First-principles data

ThSi (thorium monosilicide) (space group Cmcm) by PBE => mass density 8.87 g/cm^3, formation energy with respect to competing phases 14 meV/atom, cohesive energy Ec 6.10 eV atom⁻¹, N(EF) 0.68 per eV per atom [experiment: ThSi (orthorhombic, Pnma): density 9.03 g/cm³ (theoretical density)]
BaTh3Ir4 (space group Pmmn) by PBE => net magnetic moment μ 0.00 μB per atom
BaSi4O9 (space group P-6c2) by PBEsol => formation energy per atom -2.94 eV atom⁻¹
La3GdO6 (space group Pm) by r2SCAN => formation energy per atom -3.67 eV atom⁻¹
TlCa2BiO6 (space group R3) by r2SCAN => formation energy per atom -1.88 eV atom⁻¹
LaYCu4 (space group P6/mmm) by r2SCAN => average volume per atom 19.4 Å^3/atom
10^17.6 cm⁻³ Be-doped GaAs from growth at 600 °C and anion share 0.5 by HSE (33% exact exchange) defect energies with PBEsol corrections in mass action (remark: an upper limit) => log₁₀ of the concentration of compensating charges in cm⁻³ 12
dilute solid solution of antimony in copper held at 200 °C and +0.4 GPa by LDA (remark: positive pressure is hydrostatic tension) => Eb(solute–vacancy) 0.594 eV, solute–vacancy exchange migration energy Em 0.489 eV, impurity diffusion activation energy 1.64 eV, log₁₀[D_solute/(cm² s⁻¹)] -19.53